Simulation summary

Si(111), with one F on each top Si atom, etch step (*Si)3SiF + FNO(g) → (*Si)2SiF2 + *Si(NO) (FNO breaking the Si-Si back bond), 1.15 nm² cell
functional: r2SCAN+rVV10
remark: not checked against measurements
adsorption energy before reaction (negative if bound): -0.37 eV